Q: What does DFT (r2SCAN) give for the (10-11) surface of rhombohedral Mg2Rh3Sb2 (magnesium rhodium antimonide) [R3m] (top layer Sb, then Rh, Mg, Rh, Sb and Rh)?
A: The vacuum work function is 4.49 eV.

Task: estimate the DFT (r2SCAN) result for the (111) surface of orthorhombic intermetallic La2RhAu [Amm2] (top layer Au, then La).
Answer: vacuum work function 2.96 eV

Task: estimate the DFT (r2SCAN) result for the (011) surface of orthorhombic intermetallic Y3Ga9Al2 [Immm] (top layer Ga, then Y).
Answer: vacuum work function 4.09 eV

Task: estimate the DFT (r2SCAN) result for the (10-11) surface of hexagonal intermetallic MnCu4In [P63mc] (top layer a half layer of Cu, then 2 Cu and Mn).
Answer: vacuum work function 4.36 eV